Simulation summary

Crystal, Theory, "Shortest C-Ir distance (adsorbate C, surface Ir) [Å]", "Shortest O-Ir distance (adsorbate O, surface Ir) [Å]", max. C-Si bond length (adsorbate) [Å], Si–O bond length in the adsorbate [Å], max. O-C bond length (adsorbate) [Å], Longest intra-adsorbate C-C bond length [Å]
Si(CH3)3(OC(CF3)(CHC(CF3)(O)))(ads) on Ir(111), rev-vdW-DF2, 2.14, 2.04, 1.87, 1.75, 1.39, 1.54